Calculated properties

Formula	Method	Remark	Result
film of Ca3SnO(110) on KErS2(10-14)	r2SCAN+rVV10 with HSE06 band edges	4f levels left out	valence offset (film less substrate) 3.39 eV; conduction offset (film less substrate) 0.44 eV
film of cubic CdS(110) on PbSe(100)	r2SCAN+rVV10 with HSE06 band edges	-	valence offset (film less substrate) -1.44 eV
film of CdSnP2(100) on InP(100), lattice match 2	r2SCAN+rVV10 with dielectric-dependent hybrid r2SCAN band edges	not checked against measurements	valence offset (film less substrate) 0.09 eV; conduction offset (film less substrate) -0.16 eV
film of Ar(111) on ε-GaSe(0001)	r2SCAN+rVV10 with HSE06 band edges	-	valence offset (film less substrate) -5.59 eV; conduction offset (film less substrate) 3.04 eV
I-4 Cu2ZnGeTe4(001) on P4mm BaTiO3(210)	r2SCAN+rVV10 with HSE06 band edges	-	valence offset (film less substrate) 2.27 eV; conduction offset (film less substrate) -0.62 eV
film of ZnSnAs2(100) on GaAs(100), lattice match 2	r2SCAN+rVV10	not checked against measurements	valence offset (film less substrate) 0.11 eV; conduction offset (film less substrate) -0.53 eV
film of SnO2(100) on tetragonal BaTiO3(110)	r2SCAN+rVV10 with HSE06 band edges	-	valence offset (film less substrate) -0.59 eV; conduction offset (film less substrate) -1.03 eV
film of V2MoO8(010) on HfS2(0001)	r2SCAN+rVV10 with HSE06 band edges	-	valence offset (film less substrate) -1.21 eV; conduction offset (film less substrate) -1.11 eV